Within r²SCAN, a configurationally random alloy of Au0.492Rh0.508 (Fm-3m) is found to have an E_form of 0.17 eV/atom.